DFT results

PBEsol predicts that HfMn [Fd-3m] has a formation energy from the elements of -0.21 eV atom⁻¹.

r²SCAN gives InGa2Al3Sb2P4 [P1] a formation energy from the elements of -0.43 eV atom⁻¹.

optB88-vdW predicts that Sr2Au2Sb [P4/mbm] (remark: doubtful: it includes the strain energy of another functional's geometry) has a formation energy from the elements of -0.85 eV atom⁻¹.

mBEEF gives MgY2Se3 [I4/mmm] (remark: doubtful: it includes the strain energy of another functional's geometry) a formation energy from the elements of -1.67 eV atom⁻¹.